We ran HISS on Sr3CaPt4Ga2 (space group C2) and found that its volume is 23 Å³ per atom.

When rhombohedral NaScIn$_{2}$Cl$_{6}$ (space group R3) is calculated with r²SCAN+SOC (remark: doubtful), the electron effective mass m* is 3.20 m_e.

We ran optPBE-vdW on hexagonal KS (space group P6$_{3}$/mmc) and found that its lowest zone-center optical phonon frequency (negative if imaginary) is 62.34 1/cm.

When rhombohedral Ca$_{2}$ZrPbO$_{6}$ (space group R3) is calculated with r2SCAN, the C$_{44}$ is 66.33 GPa, the ν$_{H}$ is 0.300, the longitudinal acoustic velocity (polycrystalline average) is 6.279 km/s, the transverse sound velocity v$_{t}$ of the polycrystalline aggregate is 3.356 km/s and the elastic Debye temperature θ$_{D}$ is 466.8 K.

We ran r2SCAN on CsRbLi2Zn2S4 (space group C2) and found that its hole conductivity effective mass (directional harmonic mean) is 0.734 m_e, its maximum zone-centre phonon frequency ω$_{max}$ of the modelled cell is 351.6 1/cm and its ΔH$_{mix}$ relative to RbLiZnS$_{2}$ (C2/c) and CsLiZnS$_{2}$ (C2/c) is 3.749 meV per atom.

When rhombohedral Ti$_{2}$Nb$_{3}$ (space group R$\bar{3}$m) (on the lattice of Ti2W3) is calculated with PBEsol, the product of resistivity and electron mean free path along the c direction is 8.254 10⁻¹⁶ Ω m².

When trigonal MgZn$_{5}$S$_{3}$Se$_{3}$ (space group P3m1) (+2.4% biaxial strain in the (0001) plane, other dimensions held) is calculated with PBEsol, the strain energy E$_{s}$ is 11.43 meV per atom and the average of the two in-plane principal stresses (tension taken as positive) is 3.394 GPa.

We ran HSE06+BSE on monoclinic ScNbO$_{4}$ (space group C2/c) and found that its E$_{b}$ (lowest direct exciton) is 0.582 eV and its refractive index at λ = 589 nm from the Bethe–Salpeter equation is 2.385.

We ran PBEsol+D3(BJ) on Cs2RbMg3H9 (space group R-3m) (remark: doubtful: it includes the strain energy of another functional's geometry) and found that its heat of formation is -0.3 eV per atom.

We ran evGW0@PBEsol on tetragonal TlInSeI$_{6}$ (space group I$\bar{4}$) and found that its theoretical minimum direct band gap is 2.226 eV.

We ran r²SCAN50 on BSi2P (space group I-42d) (+2.4% uniaxial strain along [100]) and found that its theoretical electronic band gap is 2.8 eV.

When Sr2Sb (space group I4/mmm) is calculated with rSCAN, the theoretical electronic band gap is 0.0 eV.

When monoclinic Ca$_{6}$SeS$_{5}$ (space group C2/m) is calculated with PET-OMAD-S (machine-learned potential), the modulus of rigidity (Hill average) is 38.94 GPa, the VRH Young's modulus is 95.82 GPa, the maximum zone-centre phonon frequency ω$_{max}$ of the modelled cell is 268.9 1/cm, the ν$_{H}$ is 0.230, the longitudinal acoustic velocity (polycrystalline average) is 6.177 km/s and the transverse sound velocity v$_{t}$ of the polycrystalline aggregate is 3.657 km/s.

We ran LDA on tetragonal ordered Sc$_{0.5}$In$_{0.5}$N (space group P4/nmm) and found that its lowest zone-center optical phonon frequency (negative if imaginary) is 117.0 1/cm.

We ran MACE-MPA-0 (machine-learned potential) on monoclinic LuWO$_{4}$ (space group P2/c) and found that its lowest zone-center optical phonon frequency (negative if imaginary) is 65.70 1/cm.

When monoclinic BaP$_{3}$ (space group C2/m) is calculated with LDA, the theoretical electronic band gap is 0.4 eV.

When La2NiGe3 (space group Pmm2) is calculated with r2SCAN, the mean density of states in a window of roughly ±0.2 eV centred on E$_{F}$ is 0.465 states/eV per atom, the Drude plasma energy ħω_p averaged over directions is 2.241 eV and the orientation-averaged ρλ product is 40.23 10⁻¹⁶ Ω m².

We ran BEEF-vdW on orthorhombic BaCu$_{3}$O$_{4}$ (space group Cmmm) (+4.5% uniaxial strain along [001]) and found that its theoretical electronic band gap is 0.0 eV.

We ran PET-OMAD-S (machine-learned potential) on hexagonal Zr$_{4}$GaC$_{2}$P (space group P$\bar{6}$m2) and found that its C$_{44}$ is 109.5 GPa, its ν$_{H}$ is 0.231, its longitudinal acoustic velocity (polycrystalline average) is 6.424 km/s, its transverse sound velocity v$_{t}$ of the polycrystalline aggregate is 3.802 km/s and its elastic Debye temperature θ$_{D}$ is 498.2 K.

When Sc2AlN (space group P63/mmc) is calculated with MACE-MPA-0 (machine-learned potential), the bulk elastic modulus is 91 GPa.

We ran HSE12s on BaPtSn2Si (space group I4mm) and found that its transverse sound velocity v$_{t}$ of the polycrystalline aggregate is 2.394 km/s and its elastic Debye temperature θ$_{D}$ is 273.8 K.

When orthorhombic Ba$_{2}$Mg$_{3}$O$_{5}$ (space group Immm) is calculated with TASK, the electron effective mass m* is 0.65 m_e.

We ran DD-r²SCANH on Ga4Se3S (space group P63mc) and found that its theoretical electronic band gap is 2.3 eV.

We ran HISS on Ag6SbAsO8 (space group P23) and found that its bulk elastic modulus is 77 GPa.